| Crystal | System | Functional | Remark | Result |
|---|---|---|---|---|
| adsorbate-free Cu(111) surface | ordered monolayer of the phosphonic acid C18H39O3P (R-PO(OH)2 → RPO3* + H2, R = octadecyl) | optB88-vdW on rev-vdW-DF2 geometries | not checked against measurements; a small difference, which magnifies errors; at one density or more, includes a rearrangement of the surface | reaction energy ΔEr per molecule inserted into the monolayer (from 4.55 to 5.21 molecules/nm², negative if downhill) -1.0 eV |
| bare m-HfO2(-111) surface | ordered monolayer of the sulfonic acid C6H6O3S (R-SO3H → RSO3* + H*, R = phenyl, H* on a surface anion) | optB88-vdW on rev-vdW-DF2 geometries | not checked against measurements; a small difference, which magnifies errors | reaction energy ΔEr per molecule inserted into the monolayer (from 2.29 to 4.58 molecules/nm², negative if downhill) -1.9 eV |